First-principles data

1. K2Mn2STeSe (Cm, #8): r2SCAN meta-GGA (remark: doubtful) average electron effective mass 3.46 m_e
2. ordered CdS0.2Se0.2Te0.6 (Cm, #8): r2SCAN meta-GGA average electron effective mass 0.09 m_e
3. Ag2N2C2SO (Pm): TASK average electron effective mass 0.71 m_e
4. monoclinic C$_{10}$H$_{8}$N$_{2}$ (#14), at 3 gigapascals: BEEF-vdW average electron effective mass 4.56 m_e
5. Li2InNiF8 (Cmmm): r2SCAN meta-GGA (remark: doubtful) average electron effective mass 3.16 m_e
6. SiSe2 (P-3m1), +2.25% biaxial strain in the (0001) plane, other dimensions held: DFT-LDA average electron effective mass 0.29 m_e
7. monoclinic bismuth tungstate (#12), -2% biaxial strain parallel to (100): r2SCAN meta-GGA average electron effective mass 2.02 m_e
8. rhombohedral CsBrF$_{2}$ (#166), with the lattice vectors of CsClF$_{2}$: HSE06 hybrid DFT (remark: doubtful: it relaxed to a cell whose proportions differ from the given one's by over 8%) average electron effective mass 1.05 m_e
9. monoclinic PuNaKCl$_{6}$ (#8): DFT (PBEsol) (remark: doubtful) average electron effective mass 5.20 m_e
10. LaSrO2Br (I4mm): TASK (remark: doubtful) average electron effective mass 0.77 m_e
11. tetragonal TiAl$_{2}$BaO$_{6}$ (#123): r2SCAN meta-GGA average electron effective mass 1.05 m_e
12. tetragonal Al$_{4}$Ga$_{2}$P$_{3}$Sb$_{3}$ (#115), -1.2% biaxial strain parallel to (001): TASK average electron effective mass 0.27 m_e
13. wurtzite GaP (P63mc), +2.25% shear strain between [1-100] and [11-20]: PBEsol+D3 (remark: doubtful) average electron effective mass 0.32 m_e; vs measured: unstrained GaP (zincblende, F-43m): electron mass = 0.35 m_e
14. brookite TiO2 (Pbca), +0.75% biaxial strain in the (001) plane: DFT (PBEsol) average electron effective mass 1.47 m_e; vs measured: unstrained TiO2 (anatase, I41/amd): electron mass = 1 m_e (smallest effective mass, slightly oxygen-deficient)
15. monoclinic HfH$_{2}$S$_{2}$ (#12): DFT-LDA (remark: doubtful) average electron effective mass 0.56 m_e
16. monoclinic Pb$_{4}$Mg$_{2}$I$_{11}$Br (#6): r2SCAN+rVV10 average electron effective mass 0.32 m_e
17. monoclinic C$_{4}$H$_{21}$NO$_{6}$ (#11): TASK average electron effective mass 0.88 m_e
18. rhombohedral VS$_{2}$H (#160), uniaxial strain ε = +3% along [1$\bar{1}$00]: r2SCAN+D3(BJ) (remark: doubtful) average electron effective mass 1.14 m_e
19. chalcopyrite copper aluminum diselenide, -1.5% biaxial strain parallel to (100): r2SCAN meta-GGA average electron effective mass 0.15 m_e
20. monoclinic Al$_{2}$CuLiSe$_{2}$S$_{2}$ (#5): r2SCAN meta-GGA average electron effective mass 0.33 m_e
21. trigonal Cd$_{5}$PbS$_{4}$Se$_{2}$ (#156): r2SCAN meta-GGA average electron effective mass 0.21 m_e
22. RbBeAs (P63/mmc): r2SCAN+D4 average electron effective mass 0.37 m_e
23. cubic calcium pyrotantalate (#227), uniaxial strain ε = +0.5% along [110]: MVS average electron effective mass 0.72 m_e
24. orthorhombic cadmium aluminate (#74): DFT (PBEsol) average electron effective mass 0.29 m_e
25. triclinic PdZrHfS$_{6}$ (#1), +2% biaxial strain parallel to (010): r2SCAN+D3(BJ) average electron effective mass 0.44 m_e
26. triclinic C$_{2}$F$_{6}$Hg$_{2}$O$_{6}$S$_{2}$ (#2): HSE06+D3(BJ) (remark: doubtful) average electron effective mass 6.43 m_e
27. orthorhombic C$_{7}$BrF$_{4}$N (#33), at 4 gigapascals: DFT-LDA average electron effective mass 2.51 m_e
28. tetragonal Al$_{2}$CuAsSe$_{2}$ (#119), with the lattice vectors of CuAl$_{2}$PSe$_{2}$: DFT (PBEsol) average electron effective mass 0.18 m_e
29. ordered Rb1.5K0.5CuP (Pm, #6): AM05 average electron effective mass 0.37 m_e
30. triclinic PSiF$_{7}$ (#2): r2SCAN+rVV10+SOC (remark: doubtful) average electron effective mass 2.53 m_e
31. cubic barium titanate (#221): r2SCAN meta-GGA average electron effective mass 0.64 m_e; vs measured: BaTiO3 (phase not stated): electron mass = 10 m_e (smallest effective mass, slightly oxygen-deficient)
32. monoclinic ordered Sn$_{0.25}$Ge$_{0.75}$O$_{2}$ (#12), +2% axial strain along [100] at fixed cross-section: GLLB-SC average electron effective mass 0.26 m_e